Simulation summary

Crystal & Space group & Case & Theory & Remark & Result \\
\hline
Nb2OsB2 & P4/mnc & r2SCAN structure & DFT-PBEsol & - & a-axis ρ₀λ figure of merit in the constant-mean-free-path approximation 17.6 ×10⁻¹⁶ Ω m²; ρ₀λ product along c (constant mean free path approximation) 16.7 ×10⁻¹⁶ Ω m²; resistivity scaling figure of merit ρλ (constant-λ approximation, from orientation-averaged σ) 17.3 ×10⁻¹⁶ Ω m² \\
beta′-AgCd & - & - & DFT-r2SCAN & not checked against measurements; the lattice has imaginary phonons at 295 K in one or more functionals & ρ₀λ product (constant mean free path approximation) 9.09 ×10⁻¹⁶ Ω m² \\